monoclinic ZnSbF5 [P21/c]; r²SCAN; ⟨q_Bader⟩(Zn): 1.54 e; ⟨q_Bader⟩(Sb): 2.28 e; ⟨q_Bader⟩(F): -0.76 e
orthorhombic cerium copper germanide CeCuGe2 [Cmcm]; r²SCAN; ⟨q_Bader⟩(Ce): 1.50 e; ⟨q_Bader⟩(Cu): -0.29 e; ⟨q_Bader⟩(Ge): -0.60 e
Cd3IO6 [R-3]; r²SCAN; ⟨q_Bader⟩(Cd): 1.34 e; ⟨q_Bader⟩(I): 3.08 e; ⟨q_Bader⟩(O): -1.19 e
CsK2LiH4 [Cmcm]; r²SCAN; ⟨q_Bader⟩(Cs): 0.76 e; ⟨q_Bader⟩(K): 0.78 e; ⟨q_Bader⟩(Li): 0.87 e; ⟨q_Bader⟩(H): -0.80 e
monoclinic sodium iron fluoride NaFeF4 [P21/c]; r²SCAN+U; ⟨q_Bader⟩(Na): 0.92 e; ⟨q_Bader⟩(Fe): 2.15 e; ⟨q_Bader⟩(F): -0.77 e
orthorhombic BaMg6In6 intermetallic [Immm]; r²SCAN; ⟨q_Bader⟩(Ba): 1.12 e; ⟨q_Bader⟩(Mg): 1.34 e; ⟨q_Bader⟩(In): -1.53 e
Zr4TaC4 [I4/m]; r²SCAN; ⟨q_Bader⟩(Zr): 1.82 e; ⟨q_Bader⟩(Ta): 1.07 e; ⟨q_Bader⟩(C): -2.09 e
triclinic C14H28CdN2O12S2 [P-1]; r²SCAN+rVV10; ⟨q_Bader⟩(N): -1.16 e; ⟨q_Bader⟩(H): 0.32 e; ⟨q_Bader⟩(Cd): 1.46 e; ⟨q_Bader⟩(C): 0.01 e; ⟨q_Bader⟩(O): -1.37 e; ⟨q_Bader⟩(S): 4.06 e
YHfPd6 [P4/mmm]; r²SCAN; ⟨q_Bader⟩(Y): 1.72 e; ⟨q_Bader⟩(Hf): 1.85 e; ⟨q_Bader⟩(Pd): -0.59 e
hexagonal Ti3Ni2Zn3 intermetallic [P-62m]; r²SCAN; ⟨q_Bader⟩(Ti): 1.36 e; ⟨q_Bader⟩(Ni): -1.33 e; ⟨q_Bader⟩(Zn): -0.47 e
monoclinic iron tantalum telluride FeTaTe3 [P21/m]; r²SCAN+rVV10; ⟨q_Bader⟩(Fe): 0.35 e; ⟨q_Bader⟩(Ta): 1.33 e; ⟨q_Bader⟩(Te): -0.56 e
orthorhombic BaMg2Ag intermetallic [Cmcm]; r²SCAN; ⟨q_Bader⟩(Ba): 1.07 e; ⟨q_Bader⟩(Mg): 0.78 e; ⟨q_Bader⟩(Ag): -2.63 e
orthorhombic NiSbO(PO4)2 [Pnma]; r²SCAN+U; ⟨q_Bader⟩(Ni): 1.58 e; ⟨q_Bader⟩(Sb): 3.20 e; ⟨q_Bader⟩(P): 3.88 e; ⟨q_Bader⟩(O): -1.39 e
BeTe [P42/mnm]; r²SCAN; ⟨q_Bader⟩(Be): 1.55 e; ⟨q_Bader⟩(Te): -1.55 e
Ti4Ir5Cu [P4/mmm]; r²SCAN; ⟨q_Bader⟩(Ti): 1.59 e; ⟨q_Bader⟩(Ir): -1.30 e; ⟨q_Bader⟩(Cu): 0.18 e
cubic BaHg intermetallic [Pm-3m]; r²SCAN; ⟨q_Bader⟩(Ba): 1.14 e; ⟨q_Bader⟩(Hg): -1.14 e
orthorhombic SnGe3O8 [Immm]; r²SCAN; ⟨q_Bader⟩(Sn): 2.66 e; ⟨q_Bader⟩(Ge): 2.57 e; ⟨q_Bader⟩(O): -1.30 e
tetragonal gadolinium palladium gold silicide GdPdAuSi2 [I-4m2]; r²SCAN; ⟨q_Bader⟩(Gd): 1.65 e; ⟨q_Bader⟩(Pd): -0.69 e; ⟨q_Bader⟩(Au): -1.04 e; ⟨q_Bader⟩(Si): 0.04 e
trigonal lithium zirconium chloride Li2ZrCl6 [P-31c]; r²SCAN+rVV10; ⟨q_Bader⟩(Li): 0.91 e; ⟨q_Bader⟩(Zr): 2.46 e; ⟨q_Bader⟩(Cl): -0.71 e
Hf2AuAl2 [C2/m]; r²SCAN; ⟨q_Bader⟩(Hf): 1.31 e; ⟨q_Bader⟩(Au): -2.92 e; ⟨q_Bader⟩(Al): 0.15 e
monoclinic indium titanium vanadium fluoride InTiVF6 [C2/c]; r²SCAN+U; ⟨q_Bader⟩(In): 0.99 e; ⟨q_Bader⟩(Ti): 2.19 e; ⟨q_Bader⟩(V): 1.62 e; ⟨q_Bader⟩(F): -0.80 e
KMgCrF6 [P-31c]; r²SCAN+U; ⟨q_Bader⟩(K): 0.92 e; ⟨q_Bader⟩(Mg): 1.79 e; ⟨q_Bader⟩(Cr): 2.05 e; ⟨q_Bader⟩(F): -0.79 e
orthorhombic BaIn2Sn6 intermetallic [Immm]; r²SCAN; ⟨q_Bader⟩(Ba): 1.28 e; ⟨q_Bader⟩(In): 0.13 e; ⟨q_Bader⟩(Sn): -0.26 e
eta-phase (Nb3Ni2Si); r²SCAN; ⟨q_Bader⟩(Nb): 0.65 e; ⟨q_Bader⟩(Ni): -0.78 e; ⟨q_Bader⟩(Si): -0.39 e